First-principles data

| Crystal | Space group | Method | Result |
|---|---|---|---|
| CsTlIn2Br8 | I-4 | r2SCAN+rVV10 | nearest-neighbour bond length d(In–Br) 2.53 Å; nearest-neighbour bond length d(Tl–Br) 3.40 Å; nearest-neighbour bond length d(Cs–Br) 3.54 Å |
| PuPtH6 | R-3m | DFT-r2SCAN | nearest-neighbour bond length d(Pt–H) 1.65 Å; nearest-neighbour bond length d(Pu–H) 2.56 Å |
| ScAgBi₂ | P4/mmm | DFT-r2SCAN | nearest-neighbour bond length d(Ag–Bi) 3.18 Å; nearest-neighbour bond length d(Sc–Bi) 3.18 Å |
| MnRhPt6 | P4/mmm | DFT-r2SCAN | first-neighbor distance r(Pt–Pt) 2.76 Å; nearest-neighbour bond length d(Mn–Pt) 2.77 Å; nearest-neighbour bond length d(Rh–Pt) 2.77 Å |
| Cu2ScTe3 | C2/m | r2SCAN+rVV10 | nearest-neighbour bond length d(Cu–Te) 2.57 Å; nearest-neighbour bond length d(Sc–Te) 2.85 Å |
| Ag₂CuMgF₆ | P2₁/c | r2SCAN+U | nearest-neighbour bond length d(Cu–F) 1.89 Å; nearest-neighbour bond length d(Mg–F) 1.97 Å; nearest-neighbour bond length d(Ag–F) 2.43 Å |
| Rb7O2Br3 | I4/mmm | r2SCAN+rVV10 | nearest-neighbour bond length d(Rb–O) 2.62 Å; nearest-neighbour bond length d(Rb–Br) 3.49 Å |
| Rb₄Ac₃PuO₈ | R3̄m | r2SCAN+U | nearest-neighbour bond length d(Pu–O) 2.44 Å; nearest-neighbour bond length d(Ac–O) 2.53 Å; nearest-neighbour bond length d(Rb–O) 3.00 Å |
| Ir₃CuGa₄ | I4/mmm | DFT-r2SCAN | nearest-neighbour bond length d(Ir–Ga) 2.55 Å; nearest-neighbour bond length d(Cu–Ga) 2.64 Å |
| ScRh₆Si₄ | P6̄m2 | DFT-r2SCAN | nearest-neighbour bond length d(Rh–Si) 2.37 Å; nearest-neighbour bond length d(Sc–Rh) 3.00 Å |
| AsN₄S₄F₅ | P2₁/m | r2SCAN+rVV10 | nearest-neighbour bond length d(N–S) 1.55 Å; nearest-neighbour bond length d(As–F) 1.73 Å |
| Eu2Co12P7 | P-6 | DFT-r2SCAN | nearest-neighbour bond length d(Co–P) 2.12 Å; nearest-neighbour bond length d(Eu–P) 2.83 Å |
| Na4Mn2O5 | Fddd | r2SCAN+U | nearest-neighbour bond length d(Mn–O) 1.94 Å; nearest-neighbour bond length d(Na–O) 2.26 Å |
| TiVC2 | P63/mmc | DFT-r2SCAN | nearest-neighbour bond length d(V–C) 2.10 Å; nearest-neighbour bond length d(Ti–C) 2.14 Å |
| Y₂Co | C2/m | DFT-r2SCAN | nearest-neighbour bond length d(Y–Co) 2.83 Å |
| Y₄InGa₁₂ | Im3̄m | DFT-r2SCAN | first-neighbor distance r(Ga–Ga) 2.69 Å; nearest-neighbour bond length d(In–Ga) 2.81 Å; nearest-neighbour bond length d(Y–Ga) 3.09 Å |
| ScTiCu₄Zn₂ | P4/mmm | DFT-r2SCAN | nearest-neighbour bond length d(Cu–Zn) 2.56 Å; nearest-neighbour bond length d(Ti–Cu) 2.56 Å; nearest-neighbour bond length d(Sc–Cu) 2.67 Å |
| Y₃Mg₃Pd₂Al | P6̄2m | DFT-r2SCAN | nearest-neighbour bond length d(Mg–Al) 2.79 Å; nearest-neighbour bond length d(Mg–Pd) 2.86 Å; nearest-neighbour bond length d(Y–Pd) 3.06 Å |
| Li₃PmTb₂Se₆ | C2/m | DFT-r2SCAN | nearest-neighbour bond length d(Li–Se) 2.81 Å; nearest-neighbour bond length d(Tb–Se) 2.87 Å; nearest-neighbour bond length d(Pm–Se) 2.92 Å |
| ZrPdSn | F4̄3m | DFT-r2SCAN | nearest-neighbour bond length d(Pd–Sn) 2.75 Å; nearest-neighbour bond length d(Zr–Pd) 2.75 Å |
| C6H5AgN2O2S | P21/c | r2SCAN+rVV10 | nearest-neighbour bond length d(C–H) 1.08 Å; nearest-neighbour bond length d(C–O) 1.24 Å; nearest-neighbour bond length d(C–N) 1.33 Å; nearest-neighbour bond length d(C–S) 1.76 Å; nearest-neighbour bond length d(Ag–N) 2.24 Å |
| Rb₄Bi₂O₅ | Cm | DFT-r2SCAN | nearest-neighbour bond length d(Bi–O) 2.02 Å; nearest-neighbour bond length d(Rb–O) 2.75 Å |
| Na₂MgHfTe₄ | P2/m | r2SCAN+rVV10 | nearest-neighbour bond length d(Hf–Te) 2.89 Å; nearest-neighbour bond length d(Mg–Te) 2.94 Å; nearest-neighbour bond length d(Na–Te) 3.14 Å |
| SrErInBr₆ | P3̄1c | r2SCAN+rVV10 | nearest-neighbour bond length d(Er–Br) 2.77 Å; nearest-neighbour bond length d(Sr–Br) 3.03 Å; nearest-neighbour bond length d(In–Br) 3.25 Å |
| Ba₃B₁₀O₁₇Br₂ | C2/c | DFT-r2SCAN | nearest-neighbour bond length d(B–O) 1.35 Å; nearest-neighbour bond length d(Ba–O) 2.67 Å; nearest-neighbour bond length d(Ba–Br) 3.25 Å |
| NiSnAs | P2₁/c | DFT-r2SCAN | nearest-neighbour bond length d(Ni–As) 2.34 Å; nearest-neighbour bond length d(Ni–Sn) 2.60 Å |
| La5Sb4S | Immm | r2SCAN+rVV10 | nearest-neighbour bond length d(La–S) 3.09 Å; nearest-neighbour bond length d(La–Sb) 3.19 Å |
| RaAl₂(CO₃)₂(OH)₄·3H₂O | P1̄ | r2SCAN+rVV10 | nearest-neighbour bond length d(H–O) 0.97 Å; nearest-neighbour bond length d(C–O) 1.27 Å; nearest-neighbour bond length d(Al–O) 1.85 Å; nearest-neighbour bond length d(Ra–O) 2.81 Å |
| SmCoIn₅ | P4/mmm | DFT-r2SCAN | nearest-neighbour bond length d(Co–In) 2.69 Å; nearest-neighbour bond length d(Sm–In) 3.23 Å |
| Mg6Co16Si7 | Fm-3m | DFT-r2SCAN | nearest-neighbour bond length d(Co–Si) 2.30 Å; nearest-neighbour bond length d(Mg–Co) 2.74 Å |
| Mg3Rh2Au | Cmmm | DFT-r2SCAN | nearest-neighbour bond length d(Mg–Rh) 2.67 Å; nearest-neighbour bond length d(Mg–Au) 2.72 Å |
| C₁₁H₁₈BNO₅ | P2₁ | r2SCAN+rVV10 | nearest-neighbour bond length d(H–O) 0.98 Å; nearest-neighbour bond length d(H–N) 1.03 Å; nearest-neighbour bond length d(C–H) 1.08 Å; nearest-neighbour bond length d(C–O) 1.26 Å; nearest-neighbour bond length d(B–O) 1.37 Å; first-neighbor distance r(C–C) 1.39 Å |